{"compound": "lone Cu adatom at a step of Mo(110) whose edge runs along a close-packed row", "method": "r2SCAN+rVV10", "remark": "the slab's magnetism may be an artefact", "distance to the nearest Mo atom (at the step's foot) [Å]": 2.46, "Bader charge (at the step's foot) [e]": -0.34, "magnitude of its Hirshfeld spin moment (at the step's foot) [μB]": 0.00}
{"compound": "reaction Ir(Cp)* + O* → Ir(cyclo[CCHCHCHCH])* + OH* on Ir(211)", "method": "rev-vdW-DF2", "remark": "this method missed its lab check", "activation barrier from the separately adsorbed reactants [eV]": 1.16}